Simulation summary

With DD-PBE0 on HSE06 geometries, we obtain for Nb on Mg's site in MgO (space group Fm-3m) (charge +1, spin 1, about D4h symmetry) a total net spin on magnesium atoms of 0.05 electrons, a total net spin on niobium atoms of 1.52 electrons and a total net spin on oxygen atoms of 0.43 electrons.

Calculations on the polar orthorhombic Pca2_1 phase of HfO<sub>2</sub> with 12.5% of its cations replaced by La plane by plane in adjacent planes normal to its a axis and 3.12% of its O sites vacant for charge compensation (shift-across path via Pbcm (O crosses the cation planes), homogeneous reversal, Hf<sub>28</sub>La<sub>4</sub>O<sub>62</sub> cell, zero stress) with LDA (remark: not checked against measurements; includes an atom's hop to another site) yield a ferroelectric switching barrier of 171.6 meV per formula unit, an energy of the switched state relative to the initial state, with the dopant sites unchanged of 0.0 meV per formula unit and a c-axis spontaneous polarization, half the polarization change on switching of 62.9 μC/cm2.

Calculations on the reaction SiH2Br2* → SiHBr2* + H* on Si-terminated Mo5Si3(110) with RPBE//rev-vdW-DF2 (remark: not checked against measurements) yield a reaction energy at infinite separation of the adsorbed species of -0.80 eV.

Calculations on amorphous InGaZnO<sub>4</sub> with OH (rearranged, 5.2 HCl adsorbed per nm²) (surface unit cell of 1.16 nm²) with RPBE//r2SCAN+rVV10 (remark: a rebuilt layer, which a real surface needn't reach; one patch of a glass that a learned potential made) yield a change in the vacuum level from the unmodified surface, with potentials aligned deep in the slab of 1.16 eV.

Calculations on the surface reaction CH<sub>2</sub>N(a) → HCN(a) + H(a) on the Al termination of θ-CuAl<sub>2</sub>(001) in the presence of preadsorbed N (8.2 atoms per nm²) (1.46 nm² surface supercell) with rev-vdW-DF2 (remark: the layer has a lower arrangement that the search missed; the surface itself rearranges; the layer rearranges into a higher form than its reference, and a lower one may exist; the search may have missed a lower arrangement of the layer; may include a further rebuilding of the surface) yield a length of the breaking C-H bond in the transition state of 1.58 Å, a modulus of the imaginary harmonic frequency of the transition structure on a rigid slab of 903 cm⁻¹, a q<sub>ads</sub>(TS), net Bader charge of -2.28 e and a zero-point energy correction to the forward activation energy of -0.16 eV.

With r2SCAN+rVV10 with HSE06 band edges, we obtain for an interstitial lithium atom (Li<sub>i</sub>) in 2H-molybdenum(IV) telluride (space group P6<sub>3</sub>/mmc, no. 194) (Δμ<sub>i</sub> = 0 for all elements, relative to the elemental phases) (remark: a lower state may be missing; not checked against measurements) a formation energy with the Fermi level at midgap of -0.70 eV and a defect charge state q (E<sub>F</sub> at midgap) of 1 e.

With r2SCAN+rVV10, we obtain for a C atom (bonded to 2 H, N and C; C-N 1.48 Å, C-C 1.52 Å) of intact adsorbed Hf(NEtMe)4 on HfO<sub>2</sub>(-111) (monoclinic, fluorinated, F coverage 18.3 nm⁻²) (adsorbed at a surface density of 0.76 × 10¹⁴ per cm²) (remark: the surface is metastable, as it has a lower form; a bond of the surface opens) a minimum bond distance r<sub>min</sub>(C–H) of 1.09 Å, a longest C-H bond distance of 1.10 Å and a height above the topmost non-hydrogen atom of the adsorbate-free surface of 2.7 Å.

With r2SCAN with HSE06 band edges, we obtain for a chromium-on-gallium substitution (Cr<sub>Ga</sub>) in ordered Ga<sub>0.25</sub>Al<sub>0.75</sub>P (space group P-43m, no. 215) (chemically ordered alloy) (remark: less sure for a partly filled d or f shell; this method missed its lab check) a (0/1+) CTL above the VBM of 0.71 eV, a (0/1+) CTL below the CBM of 1.59 eV, a (1-/0) CTL above the VBM of 1.52 eV and a (1-/0) CTL below the CBM of 0.79 eV.

Calculations on the reaction Sn(OH)3* + F* + H2O(g) → Sn(OH)4* + HF(g) at a top Sn atom (originally bonded to 6 F) on SnF4(001) (1.65 nm² cell) with RPBE//r2SCAN+rVV10 (remark: not checked against measurements; a state is an ion pair, not a neutral adsorbed molecule) yield an energy of reaction for ligand uptake of -0.14 eV.

Calculations on zirconium-doped GaAs (F-43m) with a dopant concentration of 6.9×10²⁰ atoms/cm³ (3.12% of the gallium replaced) (periodic dopants in charge state q = 0, undoped lattice parameters from r2SCAN) with r²SCAN (remark: not checked against measurements) yield a calculated bandgap shift caused solely by the dopants' lattice strain of -0.079 eV.

Calculations on the F interstitial at the coincidence-lattice interface between Si-terminated CoSi<sub>2</sub>(111) and Ti(0001) (lowest-energy interstitial site, 1 solute atom per 0.86 nm², 7:12 surface-cell match, 10.9° rotation, Ti strains of -2.2% and -2.2%) with r²SCAN (remark: not checked against measurements; an idealized interface, with no sites tried inside the Ti; the partner has distorted; it has slipped into the other material's first layer; the host has moments that may be an artifact; the interface was relaxed in a higher electronic state) yield a segregation energy from its most stable form, which pushes one Co off its site into an interstice, in bulk CoSi2 (negative if bound) of -3.35 eV.

With LAK with a full core hole on r2SCAN geometries, we obtain for an O atom (neighbours Zn at 1.94 Å (which has 4 O), Zn at 1.96 Å (4 O), Zn at 1.99 Å (4 O), Zn at 2.00 Å (4 O)) in amorphous phase of In-Ga-Zn-O with 5:1:6 cation stoichiometry (melt-quench model no. 6, without defects, 1 eV smearing, energy calibration from the experimental ZnO peak position) (remark: such values missed their lab check; a learned potential made the glass) an O K-edge absorption onset at a cross section of 0.25 Mb of 532.13 eV, an O K-edge XAS centroid (528–548 eV) of 538.45 eV, an oxygen K-edge absorption peak energy (1st of 3 peaks) of 534.9 eV, an energy position of oxygen K-edge XANES peak 2 of 3 of 537.3 eV and an E<sub>peak</sub> (O K-edge absorption, peak 3 of 3) of 541.5 eV.

Calculations on an O atom (bonded to 2 Ga and 1 Zn; 3.00 Å from the defect) at an O vacancy (charge 0; the missing O was bonded to 2 Ga and 1 Zn; nearest metals Ga at 1.5 Å, Ga at 1.5 Å, Zn at 2.3 Å, Ga at 2.9 Å and Ga at 3.3 Å) in amorphous Ga-Zn oxide (Ga:Zn = 2:1) with r²SCAN (remark: not checked against measurements; a learned potential made the glass; with the core hole its sign may differ) yield an initial-state contribution to the O 1s binding energy shift from the average over O atoms in the defect-free film of 0.15 eV and an initial-state O 1s core-level binding energy shift relative to the same atom in the defect-free structure of 0.11 eV.

Calculations on fcc Rh Σ7 (321)[-111] symmetrical tilt boundary containing Mg (solute coverage of one atom per 0.81 nm²) with RPBE (remark: only its sign in r2SCAN was checked against measurements) yield a Δ(2γ_int) per solute atom in the Rice-Wang model, solute in the as-cleaved position (negative = embrittling) of -0.19 eV.

With RPBE on rescaled r2SCAN geometries, we obtain for a free-standing (11-20) nanofilm (thickness 1.13 nm) of molybdenum monophosphide (space group P-6m2, no. 187) (7 atomic planes, ordered array of 5.6 H adatoms per nm² on the upper surface) (remark: functionals differ widely on its moments) a max. site magnetic moment of 0.36 Bohr magnetons, a min. on-site moment μ<sub>min</sub> (negative if antiparallel to μ<sub>max</sub>) of -0.01 Bohr magnetons and a summed site magnetic moments Σm_i per 15-atom cell of 0.74 Bohr magnetons.

Calculations on a vacant O lattice site in rutile germanium(IV) oxide (space group P4<sub>2</sub>/mnm, no. 136) (zero net charge) with PBEsol (partly with r2SCAN force constants) + T-matrix (remark: not checked against measurements; a lower structure may have been missed; this charge state may not be the stable one) yield a lowest phonon resonance frequency (sharp or broad resonance) in the scattering phase shifts of 2.8 THz.

Calculations on the dissociation of adsorbed Al(CH<sub>3</sub>)<sub>3</sub> into adsorbed Al(CH<sub>3</sub>)<sub>2</sub> and CH<sub>3</sub> on Al-terminated RuAl(100) with 13.0 preadsorbed F atoms per nm² (1.07 nm² surface supercell) with optB88-vdW//rev-vdW-DF2 (remark: the same calculation in rev-vdW-DF2 missed its lab check on clean surfaces' barriers; the surface itself rearranges; the layer rearranges into a higher form than its reference, and a lower one may exist; an earlier saddle may be higher; it binds differently on the clean surface) yield a ΔE<sub>TS</sub> relative to the clean surface (gas-phase reference for both) of -0.52 eV.

With RPBE//r2SCAN+rVV10, we obtain for the etch step (*Si)3SiH + NF2(g) → (*Si)3Si• + NHF2(g) (NF2• taking H) on H-Si(111) surface with each top Si atom singly terminated (1.15 nm² supercell) (remark: not checked against measurements) an energy of adsorption before reaction (negative = favourable) of 0.07 eV, an E(separated products) − E(separated reactants) of 0.17 eV, a relative energy of the adsorbed product state (separated reactants = 0) of 0.21 eV and a desorption energy of the gas-phase product of -0.04 eV.

With HSE06 on r2SCAN geometries, we obtain for a recoiling F atom in AlF3 (α-AlF3 structure, bonded to 2 Al, 176-atom cell at 0 K, kicked about 3° off the line of one of its bonds, towards that neighbour, 3° from pointing at a bonded neighbour, 124° from the c axis, on a line that passes 0.1 Å from the Al atom 1.8 Å ahead, one trajectory after a recoil of 56.3 eV) (remark: not checked against measurements) a total formation energy of the relaxed residual defects of 5.57 eV.

With r2SCAN ΔSCF on HSE06 geometries, we obtain for a C atom (bonded to 4 Si at 1.79 to 1.86 Å; 2.5 Å from the defect's centre; 1.6 Å into the 4H-SiC from the interface at the Si face (0001) of 4H-SiC) at a C dangling bond (backed by three Si, a C adatom over a second-layer C) with N in place of the C (charge -1; spin moment 1 μB; 0.3 Å into the amorphous SiO2 from the interface at the Si face (0001) of 4H-SiC) in a stack of SiO<sub>2</sub> on polar 4H-SiC surfaces (remark: atoms' shifts narrowly missed their lab check; one small model of the interface; the mean of any spin-split line; its carriers may lie in a trap of the stack's own; atoms move off their sites) a XPS binding-energy shift of C 1s from the same atom's defect-free value of 0.09 eV.

Calculations on a C atom (in C2H5Zn; bonded to 3 H and C) of reacted ZnEt2 (split into C2H5ClZn (with Cl from the slab, on Cl) and C2H5 (on Ge)) on Cl/Si<sub>0.5</sub>Ge<sub>0.5</sub>(100)-(2×1) with two Cl per dimer, one on each atom (adsorbed at a surface density of 0.82 × 10¹⁴ per cm²) with r2SCAN on r2SCAN+rVV10 geometries (remark: one random arrangement of the alloy; other products may be lower) yield an initial-state Bader charge of C (no core hole) of 0.01 e, a Bader charge of C with the core hole (hole charge included) of -1.11 e and a screening electrons gained by the adsorbate with the core hole (Bader count, which overstates charge transfer) of 0.15.

With r²SCAN, we obtain for W at the Ir(111)/TiN(001) coincidence interface (most open Ir site substituted (one solute per 1.02 nm²), 16:11 commensurate cells, misorientation 4.3°, TiN strains 3.6% and 0.3%) (remark: not checked against measurements; an idealized interface, with no sites tried inside the TiN) a segregation energy relative to a substitutional site in bulk Ir (negative = favorable segregation) of 0.02 eV.

Calculations on an In atom (bonded to 5 O and 1 H; to 6 O without the defect; 2.05 Å from the defect) at interstitial H (charge -1; as H on metal; nearest metals In at 1.8 Å, In at 2.0 Å, In at 2.1 Å, Ga at 3.2 Å and In at 3.5 Å) in amorphous In-Ga oxide (In:Ga = 2:1) with r²SCAN (remark: such values missed their lab check, which had only other elements; a learned potential made the glass; usually not the lowest form at this charge) yield a ¹¹⁵In quadrupolar coupling constant C_Q of 319 MHz and an asymmetry parameter of the nuclear quadrupole interaction of 0.87.

Calculations on solid Gd(C13H28N3)3 (C13H28N3 has SMILES CC(C)N=C([N-]C(C)C)N(C(C)C)C(C)C) (molecular crystal, space group P21/c, 4 formula units per primitive cell, hypothetical packing copied from the Ce analogue) with PBE0-D4//rev-vdW-DF2 (remark: the same calculation in rev-vdW-DF2 missed its lab check on differences between like compounds) yield a sublimation energy excluding zero-point and thermal contributions of 134.1 kJ mol⁻¹, a ΔH<sub>sub</sub>(298 K) estimated as ΔE<sub>static</sub> − 2RT of 129.1 kJ mol⁻¹ and a D4 dispersion contribution to the static sublimation energy of 184.7 kJ mol⁻¹.